Simulation summary

We ran PBEsol on HSE06 geometries on Si on Al's site next to Zn on Al's site in wurtzite AlN [P63mc] (charge +1, spin 1/2, about C1 symmetry, nucleus: Al with 4 N at 1.87 to 1.90 Å, 1.9 Å from the atom with the most spin) (remark: the isotropic part lacks core polarization) and found that its isotropic component of the aluminum-27 hyperfine interaction is -15.3 MHz and its axial part b of the aluminum-27 hyperfine interaction (A∥ = A_iso + 2b) is 0.59 MHz.